rhombohedral KLiTaNbO$_{6}$ (No. 146) by SevenNet-l3i5+D3(BJ) (machine-learned potential) -> Hill shear modulus 33.42 GPa, Young's modulus E in the Hill approximation 86.99 GPa, stiffness matrix element C11 197.9 GPa, stiffness matrix element C12 102.8 GPa, stiffness matrix element C13 22.46 GPa, stiffness matrix element C33 76.86 GPa
tetragonal InAuSb$_{2}$ (No. 115) by PET-MAD-S 1.6 (machine-learned potential) (remark: doubtful: it relaxed to a cell whose proportions differ from the given one's by over 8%) -> Hill shear modulus 3.20 GPa, Young's modulus E in the Hill approximation 9.36 GPa, stiffness matrix element C11 68.55 GPa, stiffness matrix element C12 45.05 GPa, stiffness matrix element C13 45.14 GPa, stiffness matrix element C33 38.71 GPa
B2 ScRu (No. 221) by PET-OMat-S (machine-learned potential) -> Hill shear modulus 44.41 GPa, Young's modulus E in the Hill approximation 120.2 GPa, stiffness matrix element C11 214.1 GPa, stiffness matrix element C12 98.25 GPa, stiffness matrix element C44 37.14 GPa, Hill-averaged Poisson ratio 0.354; vs observed: Young's modulus = 155 GPa (B2)
trigonal Sn$_{3}$S$_{2}$Se (No. 164), lattice parameters set to Pb$_{3}$S$_{2}$Se values by r²SCAN -> Hill shear modulus 27.64 GPa, Young's modulus E in the Hill approximation 67.20 GPa, stiffness matrix element C11 73.86 GPa, stiffness matrix element C12 19.63 GPa, stiffness matrix element C13 24.98 GPa, stiffness matrix element C33 67.39 GPa
HfZr2NbO8 (R-3m) by MACE-MPA-0 (machine-learned potential) -> Hill shear modulus 87.74 GPa, Young's modulus E in the Hill approximation 235.8 GPa, stiffness matrix element C11 368.0 GPa, stiffness matrix element C12 162.9 GPa, stiffness matrix element C13 223.1 GPa, stiffness matrix element C33 311.1 GPa
tetragonal TiAgAl$_{2}$ (No. 123) by EAM (force field) (remark: doubtful: it relaxed to a cell whose proportions differ from the given one's by over 8%) -> Hill shear modulus 22.23 GPa, Young's modulus E in the Hill approximation 61.25 GPa, stiffness matrix element C11 108.8 GPa, stiffness matrix element C12 85.26 GPa, stiffness matrix element C13 70.96 GPa, stiffness matrix element C33 90.72 GPa
trigonal FeAlNAs (No. 156) by PET-OMat-S (machine-learned potential) (remark: not the ground state) -> Hill shear modulus 20.55 GPa, Young's modulus E in the Hill approximation 56.60 GPa, stiffness matrix element C11 87.80 GPa, stiffness matrix element C12 65.69 GPa, stiffness matrix element C13 63.23 GPa, stiffness matrix element C33 149.2 GPa
rhombohedral InBNP (No. 160) by PET-MAD-S 1.6 (machine-learned potential) -> Hill shear modulus 59.76 GPa, Young's modulus E in the Hill approximation 156.3 GPa, stiffness matrix element C11 245.4 GPa, stiffness matrix element C12 73.96 GPa, stiffness matrix element C13 64.13 GPa, stiffness matrix element C33 335.9 GPa
In4Al2N3Sb3 (Cm) by SevenNet-l3i5 (machine-learned potential) -> Hill shear modulus 12.17 GPa, Young's modulus E in the Hill approximation 33.10 GPa
monoclinic TiSiN$_{2}$O (No. 9) by SevenNet-0+D3(BJ) (machine-learned potential) -> Hill shear modulus 38.87 GPa, Young's modulus E in the Hill approximation 101.4 GPa, Hill-averaged Poisson ratio 0.304, polycrystalline longitudinal elastic wave velocity v$_{l}$ 7.001 km/s, transverse wave speed c$_{T}$ in a polycrystalline solid 3.717 km/s, θ$_{D}$ from elastic constants 511.1 K
cubic IrCu$_{3}$N (No. 221) by SevenNet-0 (machine-learned potential) -> Hill shear modulus 45.11 GPa, Young's modulus E in the Hill approximation 125.6 GPa, stiffness matrix element C11 268.2 GPa, stiffness matrix element C12 155.3 GPa, stiffness matrix element C44 38.81 GPa, Hill-averaged Poisson ratio 0.392
hexagonal WSi$_{2}$ (No. 180) by DFT-LDA -> Hill shear modulus 162.0 GPa, Young's modulus E in the Hill approximation 398.4 GPa, stiffness matrix element C11 470.5 GPa, stiffness matrix element C12 93.65 GPa, stiffness matrix element C13 157.5 GPa, stiffness matrix element C33 455.5 GPa; vs observed: WSi2 (I4/mmm): shear modulus = 204 GPa, Young's modulus = 468 GPa
monoclinic NiCd$_{2}$ZnSe$_{4}$ (No. 6) by MACE-MPA-0 (machine-learned potential) -> Hill shear modulus 13.78 GPa, Young's modulus E in the Hill approximation 37.63 GPa
orthorhombic Ba$_{2}$SrTi$_{3}$O$_{9}$ (No. 38) by rigid-ion Morse (force field) (remark: doubtful) -> Hill shear modulus 89.34 GPa, Young's modulus E in the Hill approximation 226.9 GPa, Hill-averaged Poisson ratio 0.270, polycrystalline longitudinal elastic wave velocity v$_{l}$ 7.041 km/s, transverse wave speed c$_{T}$ in a polycrystalline solid 3.952 km/s, θ$_{D}$ from elastic constants 563.0 K
cubic Mg$_{2}$Pb (No. 225) by r²SCAN -> Hill shear modulus 29.99 GPa, Young's modulus E in the Hill approximation 72.25 GPa, stiffness matrix element C11 75.24 GPa, stiffness matrix element C12 23.51 GPa, stiffness matrix element C44 33.10 GPa, Hill-averaged Poisson ratio 0.204; vs observed: shear modulus = 28.3 GPa, Young's modulus = 68.2 GPa, C11 = 71.7 GPa, C12 = 22.1 GPa, C44 = 30.9 GPa, Poisson's ratio = 0.21
In2Ga3P5 (C2) by GFN1-xTB (tight binding) -> Hill shear modulus 34.74 GPa, Young's modulus E in the Hill approximation 89.80 GPa, Hill-averaged Poisson ratio 0.292, empirically estimated Vickers hardness 5.246 GPa, polycrystalline longitudinal elastic wave velocity v$_{l}$ 5.328 km/s, transverse wave speed c$_{T}$ in a polycrystalline solid 2.885 km/s
tetragonal Zn$_{2}$TiSiO$_{6}$ (No. 123) by rigid-ion Morse (force field) -> Hill shear modulus 102.3 GPa, Young's modulus E in the Hill approximation 260.0 GPa, stiffness matrix element C11 353.3 GPa, stiffness matrix element C12 81.30 GPa, stiffness matrix element C13 136.9 GPa, stiffness matrix element C33 280.2 GPa
HgCd3S2Se2 (Pmm2) by GGA-PBEsol -> Hill shear modulus 15.83 GPa, Young's modulus E in the Hill approximation 43.44 GPa, Hill-averaged Poisson ratio 0.372, polycrystalline longitudinal elastic wave velocity v$_{l}$ 3.623 km/s, transverse wave speed c$_{T}$ in a polycrystalline solid 1.636 km/s
trigonal CrTiHfN$_{3}$ (No. 156) by SevenNet-l3i5 (machine-learned potential) -> Hill shear modulus 66.24 GPa, Young's modulus E in the Hill approximation 178.5 GPa, stiffness matrix element C11 296.9 GPa, stiffness matrix element C12 172.1 GPa, stiffness matrix element C13 153.3 GPa, stiffness matrix element C33 226.1 GPa
tetragonal Ba$_{2}$SrHf$_{3}$O$_{9}$ (No. 123) by r²SCAN -> Hill shear modulus 107.6 GPa, Young's modulus E in the Hill approximation 267.0 GPa, Hill-averaged Poisson ratio 0.241, polycrystalline longitudinal elastic wave velocity v$_{l}$ 6.268 km/s, transverse wave speed c$_{T}$ in a polycrystalline solid 3.661 km/s
cubic CsRbSnCl$_{6}$ (No. 216) by SevenNet-l3i5 (machine-learned potential) -> Hill shear modulus 4.40 GPa, Young's modulus E in the Hill approximation 11.42 GPa, stiffness matrix element C11 13.72 GPa, stiffness matrix element C12 7.31 GPa, stiffness matrix element C44 5.43 GPa, Hill-averaged Poisson ratio 0.298
SnSi2Ge3 (P3m1) by revPBE (remark: doubtful) -> Hill shear modulus 32.25 GPa, Young's modulus E in the Hill approximation 81.68 GPa, stiffness matrix element C11 98.76 GPa, stiffness matrix element C12 48.28 GPa, stiffness matrix element C13 24.24 GPa, stiffness matrix element C33 133.9 GPa
h-ScN (P63/mmc) by MACE-MPA-0 (machine-learned potential) -> Hill shear modulus 77.98 GPa, Young's modulus E in the Hill approximation 202.5 GPa, Hill-averaged Poisson ratio 0.299, polycrystalline longitudinal elastic wave velocity v$_{l}$ 8.616 km/s, transverse wave speed c$_{T}$ in a polycrystalline solid 4.617 km/s, θ$_{D}$ from elastic constants 646.6 K; vs observed: ScN (Fm-3m): Debye temperature = 721 K
rhombohedral AgCu$_{3}$O$_{2}$ (No. 166) by MACE-MPA-0+D3(BJ) (machine-learned potential) -> Hill shear modulus 5.50 GPa, Young's modulus E in the Hill approximation 16.17 GPa, stiffness matrix element C11 108.7 GPa, stiffness matrix element C12 77.84 GPa, stiffness matrix element C13 83.27 GPa, stiffness matrix element C33 115.0 GPa